DFT results

formula; space group; functional; m_e* [m0]
AlGaCdTeS3; P1; r²SCAN+rVV10; 0.26
AgTaS3; P21/m; r²SCAN+rVV10; 0.48